{"compound": "pyrrole adsorbed on Si(100)-(2×1), with one OH and one H on each dimer, and every OH on the same side of the row", "system": "molecularly adsorbed at 0.85 per nm²", "method": "ωB97M-V//r²SCAN+rVV10", "remark": "not checked against measurements", "adsorption energy (negative if bound) [eV]": -0.62}
{"compound": "interstitial N in a TiN(001)/m-HfO2(010)/TiN(001) stack with an excess of 3.7 O per nm²", "system": "interface 1, 1.7 Å from the electrode's surface plane, 9.4×10¹³ /cm²", "method": "PBEsol", "remark": "one site in one model", "electron transfer to the electrode from the defect (QTAIM/Bader), number of electrons": -1.16, "Bader partial charge of N [e]": -1.29}
{"compound": "(100) slab in vacuum with 6 cation layers cleaved from bulk θ-Al2O3 (space group C2/m)", "system": "indexed on a 11.8 × 2.9 × 5.6 Å cell, 2×1 cell, with 2 × (O replaced by NH) on each face per 33 Å² cell", "method": "LDA on r²SCAN+rVV10 geometries", "remark": "not checked against measurements", "surface energy (mean of both faces, relative to the crystal and free NH3 and H2O at 0 K) [J m⁻²]": 1.89, "energy relative to the bulk α (corundum, R-3c) phase and free NH3 and H2O at 0 K [meV per cation]": 447.4, "energy of the crystal that it was cut from relative to the bulk α (corundum, R-3c) phase [meV per cation]": 127.8, "reaction energy ΔE per replacement of O with NH on the pristine film, consuming NH3 and releasing H2O (negative if favourable) [eV]": 0.989}
{"compound": "gallium nitride", "system": "substitutional P on the N site (PN), charge +1, spin 1/2, about C1 symmetry, nucleus: Ga with 3 N at 1.92 to 1.93 Å and 1 P at 2.23 Å, 2.23 Å from the atom with the most spin", "method": "DD-PBE0 on HSE06 geometries", "⁶⁹Ga nuclear quadrupole coupling eQV_zz/h [MHz]": 10.7, "integrated spin magnetization in the atom's Voronoi volume [electrons]": 0.002}
{"compound": "amorphous In-Ga-Zn-O (In:Ga:Zn = 2:2:1)", "system": "O atom (bonded to 3 In; 2.62 Å from the defect) at interstitial H (charge -1; as H on metal; nearest metals In at 2.0 Å, Ga at 2.1 Å, In at 2.2 Å, Ga at 2.6 Å and Ga at 3.0 Å)", "method": "HSE06 on r²SCAN geometries", "remark": "such values missed their lab check; a learned potential made the glass; usually not the lowest form at this charge", "¹⁷O QCC (C_Q) [MHz]": 5.25}
{"compound": "O-vacancy defect near the interface of an amorphous HfO2 film on amorphous In2O3", "system": "2.0 Å into the amorphous HfO2 from interface 1, total charge 0, reaction: the O vacancy + H2 → 2 H on its cations", "method": "r²SCAN + harmonic transition-state theory", "remark": "one path at one site in one model; the H2 is bound to the site; a lower spin state wasn't relaxed; only H's modes are counted; no tunnelling; not checked against measurements", "KIE (k_H/k_D) of the reverse reaction at 125 °C": 1.7, "KIE (k_H/k_D) of the reverse reaction at 400 °C": 1.5}
{"compound": "(101) surface of α-cristobalite SiO2 with 4.9 fluorine atoms per square nanometer", "system": "etch step (*O)2SiF2 + HCl(g) → (*O)SiClF2 + *OH (HCl breaking the Si-O back bond; once the site has reacted with 1 HF), 1.63 nm² surface cell", "method": "r²SCAN+rVV10", "μ_⊥(products adsorbed) − μ_⊥(initial surface) per cell, positive toward the vacuum [e Å]": 0.09}
{"compound": "F solute atom at the Σ3 (112) symmetric tilt grain boundary about [1-10] in fcc Rh", "system": "1 solute atom per 0.71 nm²", "method": "RPBE", "remark": "only its sign in r2SCAN was checked against measurements", "Rice-Wang embrittlement energy per solute atom, signed negative for embrittlers and positive for cohesion enhancers, solute not redistributed after cleavage [eV]": -1.78}